1. ordered Ca0.5Sr0.5O2 (I422): DFT (PBEsol) (remark: without LO-TO splitting) highest Γ-point phonon frequency 875 1/cm
2. BaCa2PAs (P4mm), -0.8% biaxial strain in the (100) plane: DFT (PBE) calculated energy band gap 1.67 eV
3. ordered CuScS1.5Se0.5 (C2): PET-OMat-S (machine-learned potential) (remark: without LO-TO splitting) highest Γ-point phonon frequency 342 1/cm
4. intermetallic In2Ag3Sn2 (C2/m): DFT (PBE) formation energy per atom 0.03 eV/atom